DFT results

PBEsol on HSE06 geometries run on monoclinic HfO2 (space group P21/c, #14), S_O-Sr_Hf pair, charge -1, spin 1/2, on the O site with 3 Hf at a mean 2.08 Å, about C1 symmetry, nucleus: O with 4 Hf at 2.14 to 2.29 Å, 2.91 Å from the atom with the most spin (remark: this charge is never the stable one) finished: isotropic ¹⁷O hyperfine coupling a = -5.54 MHz, axial ¹⁷O hyperfine coupling b (A∥ = a + 2b) = -2.40 MHz, quadrupole coupling eQVzz/h of ¹⁷O = -0.94 MHz, net spin on the atom (in its Voronoi cell) = 0.015 electrons
DD-PBE0 on HSE06 geometries run on alpha-Al2O3 (space group R-3c), Ca on Al's site next to a vacancy of O, charge +2, spin 1/2, about C1 symmetry, nucleus: O with 3 Al at 1.84 to 1.91 Å and 1 Ca at 2.33 Å, 2.67 Å from the atom with the most spin finished: isotropic ¹⁷O hyperfine coupling a = -3.99 MHz, axial ¹⁷O hyperfine coupling b (A∥ = a + 2b) = -3.91 MHz, quadrupole coupling eQVzz/h of ¹⁷O = 2.85 MHz, net spin on the atom (in its Voronoi cell) = 0.019 electrons